La:HfO2 in the antipolar Pbca phase, 6.25 cation% La, with compensating V_O on 1.56% of O sites, coherent with the (001) plane of the polar phase at +1% biaxial strain, in its own most stable orientation, one SQS supercell (Hf30La2O63) by r²SCAN+rVV10 (remark: not checked against measurements) -> smallest pseudocubic lattice constant 4.990 Å, bpc (apc ≤ bpc ≤ cpc) 5.094 Å, longest pseudocubic lattice parameter 5.316 Å